{"compound": "AsTe", "space_group": "Fm-3m", "method": "r2SCAN+rVV10", "total magnetic moment per atom [μB/atom]": 0.00}
{"compound": "O4SnZr", "space_group": "No. 13", "system": "temperature: 300", "method": "HSE06 hybrid DFT", "c-axis lattice thermal conductivity at 300 K from the Boltzmann transport equation with HSE06 [W m⁻¹ K⁻¹]": 14.83}